DFT results

| formula | symmetry | theory | result |
|---|---|---|---|
| Na<sub>2</sub>HgGeSe<sub>4</sub>(112) | I-4 | r²SCAN | E<sub>surf</sub> 0.3 J/m2 |
| Ta<sub>5</sub>Mn<sub>3</sub> | P4/mmm | PBEsol+DMFT at 600 K with a fixed double counting, paramagnetic | DMFT bandgap E<sub>g</sub> in the PM phase 0.0 eV; m*/m<sub>DFT</sub> from DMFT 1.13; Sommerfeld coefficient γ per formula unit from DMFT 7.8 mJ/(mol K²); largest single-axis instantaneous local moment from dynamical mean-field theory 1.78 μB; largest PM-state long-lived site magnetic moment along one axis calculated with DMFT 0.10 μB |
| LiCaFeN2 | P21/c | r²SCAN | density ρ 3.79 g/cm^3; atomization energy per atom 4.33 eV per atom |
| Ti<sub>2</sub>NbSi(101) | P4<sub>2</sub>/n | GGA-PBEsol | WF 4.0 eV |